First-principles data

1. dissociation of cyclo[CH₂CH₂CHCHCH]* into CpH* and H* on the W(110) surface: harmonic transition-state theory on RPBE//rev-vdW-DF2 log10 of the forward rate constant in s⁻¹ (200 °C) 11.5, log10 of the forward rate constant in s⁻¹ (300 °C) 11.8, log10 of the forward rate constant in s⁻¹ (400 °C) 12.0, log10 of the backward rate constant in s⁻¹ (300 °C, per site at unit coverages) 6.1